DFT results

Task: estimate the GGA-PBEsol result for a neutral Ga interstitial in GaIn2O6Sc (space group R3, No. 146) (40-atom supercell, elemental reference states).
Answer: defect formation energy 4.18 eV

Q: What does PET-OMat-S (machine-learned potential) give for a neutral Si vacancy (next to 1 Co and 3 Ni) in V3Co2NiSi3 (space group P3m1) (36-atom cell, from the pure elements)?
A: The defect formation energy is 3.75 eV.